crystal, space group, case, functional, remark, oxygen 1s core-electron binding energy minus its value at the same site in the defect-free lattice [eV], O 1s core-level shift with respect to the site-averaged pristine bulk value [eV]
IGZO, P2/m, "(V_Ga + Si_Ga) complex, Ga and Zn ordered in rows, charge -2, atom: O with 1 Si at 1.60 Å and 2 Zn at 1.95 to 2.15 Å, 1.6 Å from the defect", PBEsol ΔSCF on r2SCAN geometries, such values missed their lab check, -0.74, -0.48